Simulation summary

## In2Cu2Ni2TiHf (P-4m2, No. 115), P-4m2 configuration, 100% heteroatomic pairs
r²SCAN results
volume: 15.0 Å³ per atom